First-principles data

rev-vdW-DF2 with HSE06 band edges gives substitutional silver on the aluminum site in monoclinic GaAl7N8 (Cm) (ordered-alloy cell, site 2a, N coordination number 4, mean distance to these N atoms 1.90 Å, with elemental reference states as the atomic chemical potentials) (remark: not converged with the cell's size; not checked against measurements) a formation energy (EF = Eg/2) of 7.26 eV and a stable charge state q at midgap EF of -1 e.